Calculated properties

crystal; space group; case; functional; remark; result
antipolar orthorhombic Pbca HfO2 with an indium cation fraction of 18.8% and a compensating oxygen-vacancy concentration of 4.69% of O sites; -; stress-free, one quasi-random Hf26In6O61 cell; DFT-LDA; not checked against measurements; total energy relative to the ferroelectric orthorhombic phase (Pca21) -2.5 meV per formula unit
amorphous InGaZnO4 of low density (4.75 g/cm³); -; "In atom (neighbours O at 2.12, 2.15, 2.19 and 2.21 Å; H at 1.80 Å; nearest metal Ga at 3.31 Å; 1.8 Å from the defect) at an O vacancy holding one H (charge +1; as H on metal; the missing O was bonded to 1 In and 2 Ga; nearest metals In at 2.0 Å, Ga at 2.7 Å, Ga at 2.9 Å, Zn at 3.2 Å and Zn at 3.3 Å)"; r2SCAN ΔSCF; "not checked against measurements; a learned potential made the glass; includes a lasting rearrangement of the glass; without the cell's charged background, about 0.2 eV higher per unit of positive charge"; In 3d core-level shift (CLS) from the mean In binding energy in the pristine film 0.09 eV
otherwise H-covered Si(001)-2×1, with its top layer of Ge; -; band of the wag of BH2 bonded to two Ge (one mode per cell) at the reacting site after the step B2H6(g) → BH3* + BH3(g) (at the two atoms of one dimer (bare Ge and bare Ge)), 2.4 nm² cell; DFT (PBEsol); "not checked against measurements; the product may have lower forms"; absolute IR intensity A per cell (E-field perpendicular to the surface) 0.8 km/mol
β-trisilicon tetranitride; -; Pt substitutional on Si, net spin 1 μB at charge -1 and 0 μB at charge -2; DFT (r2SCAN); "the spin is unsure; such barriers missed their lab check, and real ones can be far lower"; "Eb,n (classical, CC diagram, q = -1 before capture) 1.32 eV; Marcus barrier height for electron trapping at the defect with charge -1 0.57 eV; non-radiative hole-capture barrier by Marcus theory, starting from charge state -2 0.91 eV"
hydroxylated (-111) surface of monoclinic HfO2 with 2.3 terminal OH/nm², 2.3 bridging OH/nm² and 2.3 H2O/nm²; -; band of the bend of OH bonded to Hf (3 modes per cell), 1.3 nm² cell; r2SCAN+rVV10; such values missed their lab check in r2SCAN+rVV10; "ω_harm (lowest mode of the band) 703 cm^-1; harmonic wavenumber of the highest mode in the band 711 cm^-1"
Co-segregated Ru(0001)/α-quartz SiO2(0001) coincidence interface, O-terminated; -; one solute atom per 0.82 nm², matched at 13:4 surface cells, rotated by 13.9°, SiO2 strained by -0.9% and -0.9%; DFT (r2SCAN); "not checked against measurements; an idealized interface, with no sites tried inside the SiO2; the fracture surfaces are metastable; the bare oxygen-rich face may have a lower form"; E_seg^FS, solute from a bulk substitutional site in Ru to the Ru fracture surface (negative = binding) -0.45 eV
O solute at an asymmetric Σ75 (3 -4 0)/(2 -11 10) boundary (θ = 52.2°) in BCC Mo; -; lowest arrangement found, 1.34 solute atoms per nm²; LAK + Landauer transport; the same calculation in r2SCAN missed its lab check on pure metals' clean boundaries; "solute-induced increase in specific grain boundary resistance 0.059 fΩ m²; specific resistance 1.06 fΩ m²; mean probability of electron backscattering into the (3 -4 0) grain for incidence from that grain 54.9 %; mean probability of electron backscattering into the (2 -11 10) grain for incidence from that grain 54.2 %; G/A (Landauer) 0.5160 ×10¹⁵ S/m²"
the aqueous cleavage of the Hf-O bond of Hf(OH)3-OTi(OH)3 (a cluster model of doped or mixed HfO2) by acid hydrolysis with H3O⁺; -; 3 further explicit waters, etchant at 1 mol/L, hydrolysis; LC-ωPBE-D3(BJ)/SMD//B3LYP-D4; "this method missed its lab check; the change with temperature is unreliable; the metal has fewer neighbors than in many solids, so may react far more easily than its film; the metal may hold too few waters; ωB97M-V's barriers on metals are below measured ones; forms with a further bridge, which can be much lower, were left out"; "log10 of the per-bond transition state theory rate in s⁻¹ at 80 °C in 1 M etchant 1.3; log10 of the per-bond transition state theory rate in s⁻¹ at 160 °C in 1 M etchant 3.2"
zinc monoselenide; F-43m; 1/2[1-10](111) slip, in the shuffle set; DFT (r2SCAN); -; magnitude of the slip vector 4.007 Å
the gas-phase ligand exchange Mo(CH2CHCH2)Cp(CO)2 + AlH3 → MoH(CH2CHCH2)(CO)2 + AlH2Cp; -; -; transition-state theory with Eckart tunneling on PW6B95-D3(BJ)//ωB97X-D3(BJ); "not checked against measurements; in ωB97M-V at 300 °C it's limited by the products' separation, so only an upper bound"; "log10 of the high-pressure-limit rate constant (cm³ molecule⁻¹ s⁻¹) at 100 °C -34.0; log10 of the high-pressure-limit rate constant (cm³ molecule⁻¹ s⁻¹) at 200 °C -28.1; log10 of the high-pressure-limit rate constant (cm³ molecule⁻¹ s⁻¹) at 300 °C -24.2; log10 of the high-pressure-limit rate constant (cm³ molecule⁻¹ s⁻¹) at 400 °C -21.5"
the reaction TaBr5(g) + 7/3 [AlCl3]2(g) + 7 H2(g) → Al3Ta(s) + 5/3 AlBr3(g) + 14 HCl(g); -; -; RPBE//rev-vdW-DF2; this method missed its lab check, putting depositions too far uphill; "reaction energy (electronic) 13.24 eV; reaction free energy at 200 °C with each gas at 1 bar 9.34 eV; reaction free energy at 300 °C with each gas at 1 bar 8.55 eV; reaction free energy at 400 °C with each gas at 1 bar 7.77 eV"
H-covered Si(001)-2×1, with its top two layers of Ge; -; reaction H* + H* → H2(g) (recombinative desorption) with one atom from each of two neighbouring top atoms that aren't dimerised (GeH-H and GeH-H), 2.36 nm² cell; transition-state theory on HSE06-D3(BJ)//r2SCAN+rVV10; "r2SCAN+rVV10 missed its lab check on barriers; a lower path may exist"; "log10 k (k in s⁻¹) at 400 °C -1.5; log10 k (k in s⁻¹) at 600 °C 2.2; log10 k (k in s⁻¹) at 800 °C 4.5; log10 k (k in s⁻¹) at 1000 °C 6.1"
the aqueous oxidation of the Ge-Ge bond of GeH3-GeH3 (a cluster model of germanium) by peracetic acid; -; 3 further explicit waters, etchant at 1 mol/L, one-step oxidation; ωB97M-V/SMD//B3LYP-D4; "this method missed its lab check; B3LYP-D4 and ωB97M-V disagree, so the saddle may be misplaced; probably too high, as this functional overestimates saddles with a long O-O bond; ωB97M-V's barriers for Ge and SiGe are far above those from measured etch rates"; "effective activation Gibbs energy at 25 °C (maximum rise above the lowest preceding minimum, reactants included) 156.3 kJ mol⁻¹; log10 of the per-bond transition state theory rate in s⁻¹ at 25 °C in 1 M etchant -14.6; log_10 of the per-bond second-order Eyring rate constant (M⁻¹ s⁻¹) at 25 °C in the dilute limit -14.6"
the aqueous cleavage of the Si-N bond of Si(NHSiH3)(NH2)2-NH2 (a cluster model of silicon nitride) by HF; -; 3 further explicit waters, etchant at 1 mol/L, an alternative to the lowest path found, associative path; DLPNO-CCSD(T)/CBS//B3LYP-D4 plus ωB97M-V/SMD solvation; "this method missed its lab check; ωB97M-V's Si-N barriers are far below those from measured etch rates"; effective activation Gibbs energy at 25 °C (maximum rise above the lowest preceding minimum, reactants included) 21.0 kJ mol⁻¹
In-Ga-Zn oxide (amorphous, 1:2:1 metal atomic ratio); -; "Ga atom (bonded to 5 O; 3.74 Å from the defect) at interstitial H (charge +1; as a hydroxyl; nearest metals Zn at 2.5 Å, Zn at 2.5 Å, Zn at 2.5 Å, Ga at 3.2 Å and Ga at 3.2 Å)"; DFT (r2SCAN); "not checked against measurements; a learned potential made the glass; without the cell's charged background, about 0.2 eV higher per unit of positive charge; with the core hole its sign may differ"; "Ga 1s BE shift (initial state only) vs. mean Ga BE of the defect-free film -0.28 eV; ΔEB(Ga 1s, initial state) with respect to the same site in the defect-free cell 0.01 eV"
SiO2/4H-SiC structure with polar interfaces; -; "Si atom (bonded to 3 C at 1.85 to 1.86 Å and 1 Si at 2.24 Å; bonded to the added Si; 5.6 Å into the 4H-SiC from the interface at the Si face (0001) of 4H-SiC) at Si on C's site (charge +1; spin moment 1 μB; 6.4 Å into the 4H-SiC from the interface at the Si face (0001) of 4H-SiC) in a stack"; hybrid DFT (HSE06); "one small model of the interface; not converged with the cell's size"; IAO partial charge on Si in the ground state 0.89 e
ligand-dissociation step Ru(cyclo[C(CH2CH2)CHCHCHCH])* ⟶ Ru* + cyclo[C(CH2CH2)CHCHCHCH]* at the Ru(10-11) surface; -; -; RPBE//rev-vdW-DF2; DFT didn't follow the whole path; ETS − EIS, with the adsorbed reactant as initial state 2.04 eV
the gas-phase dissociation HfF4(NMe3) → HfF3(NMe3) + F; -; -; B2GP-PLYP-D3(BJ)//ωB97X-D3(BJ); not checked against measurements; 0 K bond dissociation energy 7.07 eV
surface species SiHN(C(CH3)(NCH3))(CH3) on mixed-terminated (Co/Si) CoSi(100); -; -; rev-vdW-DF2; -; "intra-adsorbate N–Si bond length 2.02 Å; intra-adsorbate Si–H bond length 1.51 Å"
reaction ScCp2* + AlH(CH3)2Cl* → ScHCp2* + Al(CH3)2Cl* on Al/Sc-terminated Al3Sc(111); -; -; optB88-vdW//rev-vdW-DF2; this method puts whole depositions too far uphill; ΔE of reaction with adsorbates at infinite separation -0.18 eV
gaseous AlCl(NC4H8); -; name: chloro(pyrrolidino)aluminium; ωB97M-V//ωB97X-D3(BJ); not checked against measurements; adiabatic ionization energy (AIE) 6.83 eV
the gas-phase reaction SeH(OtBu) → SeH(OH) + Me2C=CH2; -; -; ωB97M-V//PBE0-D3(BJ); not checked against measurements; "single-step enthalpy barrier at 298 K 225.8 kJ mol⁻¹; activation Gibbs energy ΔG‡ at 298 K and 1 bar for a single step 221 kJ mol⁻¹; activation Gibbs energy ΔG‡ at 500 K and 1 bar for a single step 219 kJ mol⁻¹; activation Gibbs energy ΔG‡ at 700 K and 1 bar for a single step 217 kJ mol⁻¹"
cubic aluminium arsenide; -; F substitutional on As, neutral, F relaxed off the site, like an interstitial beside a vacancy, 1e20 defects/cm³; PBEsol (partly with r2SCAN force constants) + T-matrix and Boltzmann transport; the same calculation in r2SCAN missed its lab check; "κ_lat at 300 K with the defects modeled as pure mass disorder 48.7 W/m·K; κL (300 K, defect IFC perturbation only) 22.1 W/m·K"
bare Cu(111) surface; -; "tetrakis(ethylmethylamido)hafnium adsorbed on a full inhibitor layer of acetic acid (bound by AcOH → C2H3O2* + ½ H2; 6.7 per nm²), less one molecule per cell,, 1.48 nm² cell"; transition-state theory on optB88-vdW//r2SCAN+rVV10; "not checked against measurements; with estimated vibrations"; "base-10 logarithm of the rate constant for desorption of the intact molecule in s⁻¹ at 150 °C 10.1; base-10 logarithm of the rate constant for desorption of the intact molecule in s⁻¹ at 250 °C 12.1"